DFT results

crystal	symmetry	theory	remark	result
SrAlON	Pca21	r²SCAN	signs depend on the cell's orientation	r33 (ionic) -0.56 pm/V; r42 (ionic) 0.84 pm/V; r23 (ionic) 0.43 pm/V; r51 (ionic) -0.78 pm/V; r13 (ionic) -0.47 pm/V
K3LiP2O7	C2221	r²SCAN	signs depend on the cell's orientation	r41 (ionic) 0.31 pm/V; r52 (ionic) -0.17 pm/V; r63 (ionic) 0.18 pm/V
CaB3O5(OH)	#33	r²SCAN	signs depend on the cell's orientation	r23 (ionic) 0.91 pm/V; r42 (ionic) 0.56 pm/V; r51 (ionic) -0.40 pm/V; r13 (ionic) -0.19 pm/V; r33 (ionic) 0.57 pm/V
ABW-type CsAlSiO4	-	r²SCAN	signs depend on the cell's orientation	r42 (ionic) 0.22 pm/V; r23 (ionic) 0.20 pm/V; r51 (ionic) -0.39 pm/V; r33 (ionic) -0.22 pm/V; r13 (ionic) -0.22 pm/V